Mn at the Ru/TiN coincidence phase boundary, (0001) plane of Ru against the N-terminated (111) plane of TiN, one solute atom per 1.01 nm², matched at 16:13 surface cells, rotated by 13.9°, TiN strained by 0.3% and 0.3% by PBEsol (remark: not checked against measurements; an idealized interface, with no sites tried inside the TiN) => energy change on moving the solute from a substitutional site in bulk Ru to the most stable segregation site -0.67 eV
Si at the symmetric [1-100] tilt grain boundary with (11-21) boundary plane in hcp Ru, substituting for Ru on the boundary plane, one solute atom per 0.84 nm² by r2SCAN (remark: this method missed its lab check) => segregation energy relative to a substitutional site in bulk Ru (negative = favorable segregation) -0.72 eV
Si at the coincidence interface of Ru(0001) with O-terminated α-quartz SiO2(0001), one solute atom per 0.82 nm², matched at 13:4 surface cells, rotated by 13.9°, SiO2 strained by -0.9% and -0.9% by RPBE (remark: not checked against measurements; an idealized interface, with no sites tried inside the SiO2; a lower, rearranged form isn't counted) => energy change on moving the solute from a substitutional site in bulk Ru to the most stable segregation site -1.54 eV